Within r2SCAN+rVV10, Mg-doped antipolar orthorhombic Pbca ZrO2 with 6.25% Mg on the cation sites and 3.12% charge-compensating O vacancies on the O sites (Zr30Mg2O62 SQS supercell, one configuration, matched to the polar phase's (001) plane at -2% biaxial strain, own lowest-energy orientation) (remark: not checked against measurements) is found to have an E − E(monoclinic film) of -13.0 meV per formula unit.
ZrO2 in the tetragonal P42/nmc structure with Ca replacing 6.25% of the cations, charge-balanced by vacancies on 3.12% of the O sites (Zr30Ca2O62 SQS supercell, one configuration, matched to the polar phase's (111) plane at +2% biaxial strain, own lowest-energy orientation) was studied in DFT (PBEsol) (remark: the same calculation in r2SCAN+rVV10 missed its lab check; the tetragonal cell is distorted, and is tetragonal only on average), where its E − E(monoclinic film) equals -37.9 meV per formula unit.